the reaction PH2* → PH* + H* on Al/Ni-terminated NiAl(110)
functional: RPBE//rev-vdW-DF2
remark: not checked against measurements
energy change of the surface reaction, each species adsorbed on its own: -0.42 eV

the gas-phase abstraction Al(CH3)3 + Cl → Al(CH2)(CH3)2 + HCl
functional: CCSD(T)//ωB97X-D3(BJ)
ΔH_rxn at 298 K: -19.7 kJ/mol

O-atom transfer WO3(g) + CO(g) → WO2(g) + CO2(g)
functional: ωB97M-V//ωB97X-D3(BJ)
remark: this method missed its lab check on transition metals' reaction enthalpies; spin-contaminated
ΔH_rxn at 298 K: 42.9 kJ/mol
ΔG_rxn (100 °C, 1 bar): 43.1 kJ/mol
ΔG_rxn (200 °C, 1 bar): 43.4 kJ/mol
ΔG_rxn (300 °C, 1 bar): 43.8 kJ/mol
ΔG_rxn (400 °C, 1 bar): 44.3 kJ/mol

potassium–krypton neutral-atom pair in isolation, lowest potential curve found, separated-atom asymptote set to zero
functional: scalar-relativistic r²SCAN
remark: not checked against measurements
interaction energy at a separation of 2 Å: 5.611 eV
interaction energy at a separation of 2.2 Å: 2.887 eV
interaction energy at a separation of 2.4 Å: 1.467 eV
interaction energy at a separation of 2.6 Å: 0.743 eV
interaction energy at a separation of 2.8 Å: 0.380 eV
interaction energy at a separation of 3 Å: 0.201 eV

IrCp adsorbed on Al/Ir-terminated IrAl(110)
functional: rev-vdW-DF2
shortest Ir–Al bond length between adsorbate and surface: 2.41 Å
shortest bond from adsorbate Ir to surface Ir: 2.73 Å
longest intra-adsorbate Ir-C bond length: 2.27 Å
longest C-C bond length in the adsorbate: 1.45 Å

tantalum carbide (Fm-3m), slip by 1/2[110] on the (001) plane
functional: r²SCAN
slip vector magnitude: 3.155 Å

amorphous InGaZnO4 (cooled at 3 K/ps), Zn atom (bonded to 4 O; 2.26 Å from the defect) at interstitial H (charge +1; as a hydroxyl; nearest metals Zn at 2.3 Å, Ga at 2.4 Å, Zn at 2.4 Å, In at 2.6 Å and Zn at 2.7 Å)
functional: HSE06 on r²SCAN geometries
remark: such values missed their lab check; a learned potential made the glass
⁶⁷Zn NQCC (C_Q): 13.8 MHz

AlHMe2 adsorbed on Si(100)-(2×1), with one OH and one H on each dimer, and every OH on the same side of the row, molecular adsorption, coverage 0.85 nm⁻²
functional: r²SCAN+rVV10
Bader net charge on the adsorbed molecule or its fragments: 0.06 e
adsorbate-induced shift of the vacuum level: 0.55 eV

copper (Fm-3m), Li substituting for Cu at the (111) coherent twin boundary
functional: r²SCAN
Bader charge on Li at the site closest to the fault plane: 0.84 e
shortest interatomic distance from Li at the site adjacent to the fault plane (closest site): 2.541 Å
Bader charge on Li in the bulk-like region far from the fault: 0.84 e
Li nearest-neighbour distance far from the fault plane: 2.538 Å
relaxation volume far from the fault: 0.4 Å^3

gas-phase ligand exchange Si(CH3)3(N(CH3)2) + SiH2Cl2 → SiCl(CH3)3 + SiH2ClN(CH3)2
functional: PW6B95-D3(BJ)//ωB97X-D3(BJ)
remark: not checked against measurements
ΔH_rxn at 298 K: -36.5 kJ/mol

gas-phase dissociative ionization e⁻ + MoO2(NEtMe) → MoO2 + NEtMe⁺ (rearranged) + 2 e⁻
functional: PBE0-D3(BJ)//ωB97X-D3(BJ)
remark: not checked against measurements
Eth (thermochemical, 0 K): 9.08 eV

WSi2 (I4/mmm), randomly placed Ge atoms on Si sites, 12.2 per 100 lattice sites, or 18% of the Si sites
functional: r²SCAN on PBEsol geometries
estimated relative weight of W states in the Fermi-level PDOS: 82 %
estimated relative weight of Si states in the Fermi-level PDOS: 13 %
estimated relative weight of Ge states in the Fermi-level PDOS: 5 %